First-principles data

Task: estimate the hybrid DFT (HSE06) result for Al6 Ga1 Hf4 Zn5 (Cm, no. 8) (short dopant–dopant distance) (remark: doubtful: it includes the strain energy of another functional's geometry).
Answer: pair association energy (negative favors association) 0.048 eV

Task: estimate the PET-OMat-S (machine-learned potential) result for PtAu5Sn6Sb6 (P1) (far pair).
Answer: pair association energy (negative favors association) -0.012 eV

Q: What does DFT (r2SCAN) give for Al1 Hf2 Ni5 Pt8 (Cm, no. 8) (mid pair) (remark: doubtful: the cells may differ in a second way, such as a distortion that only some of them made, so their differences needn't come from the stated change)?
A: The pair association energy (negative favors association) is 1.455 eV.

Q: What does PET-OMAD-S (machine-learned potential) give for Mg9CdAu6 (P1) (middle pair)?
A: The pair association energy (negative favors association) is 0.156 eV.

Task: estimate the MACE-MPA-0 (machine-learned potential) result for Na8 Sb1 Se7 (Cm, no. 8) (pair in the far arrangement).
Answer: pair association energy (negative favors association) -0.063 eV

Q: What does DFT (r2SCAN) give for Hg2Zn6Se5STe2 (P1) (far pair) (remark: doubtful: the reference from which the result counts may be unsound)?
A: The pair association energy (negative favors association) is -0.107 eV.

Task: estimate the DFT (LDA) result for As10 B23 Hg2 P10 Sb5 (P1, no. 1) (mid pair) (remark: doubtful: it includes the strain energy of another functional's geometry).
Answer: pair association energy (negative favors association) -0.762 eV

Q: What does optB88-vdW give for Mg6La3Zn3AsP8 (P-62m) (middle pair) (remark: doubtful: it includes the strain energy of another functional's geometry)?
A: The pair association energy (negative favors association) is -0.001 eV.

Q: What does vdW-DF-cx give for Bi8 Hf1 In7 (Imm2, no. 44) (mid pair) (remark: doubtful: it includes the strain energy of another functional's geometry)?
A: The pair association energy (negative favors association) is -0.083 eV.

Task: estimate the DFT-PBEsol result for Ga4B4P5TeSb2 (P1) (far pair) (remark: doubtful: the reference from which the result counts may be unsound).
Answer: pair association energy (negative favors association) 0.063 eV

Q: What does HISS give for Lu1 O12 Sr5 (Cm, no. 8) (short dopant–dopant distance) (remark: doubtful: it includes the strain energy of another functional's geometry)?
A: The pair association energy (negative favors association) is -0.607 eV.

Task: estimate the r²SCAN+rVV10 result for Bi10 Ge3 Se2 Te21 (P3, no. 143) (pair in the far arrangement) (remark: doubtful: the reference from which the result counts may be unsound).
Answer: pair association energy (negative favors association) -0.210 eV

Q: What does hybrid DFT (HSE06) give for Ge5 N1 Si2 Sn4 (Cm, no. 8) (short dopant–dopant distance) (remark: doubtful: it includes the strain energy of another functional's geometry)?
A: The pair association energy (negative favors association) is -1.914 eV.

Q: What does PET-OMAD-S (machine-learned potential) give for AlIn8As9 (Cm) (close pair)?
A: The pair association energy (negative favors association) is -0.002 eV.

Task: estimate the DFT (r2SCAN) result for Cu7 Fe1 In2 Mg2 (P2₁, no. 4) (mid pair) (remark: doubtful).
Answer: pair association energy (negative favors association) -0.052 eV

Task: estimate the DFT-PBEsol result for C22 Ge2 Si15 Zr9 (P3, no. 143) (short dopant–dopant distance) (remark: doubtful: the cells may differ in a second way, such as a distortion that only some of them made, so their differences needn't come from the stated change).
Answer: pair association energy (negative favors association) 1.187 eV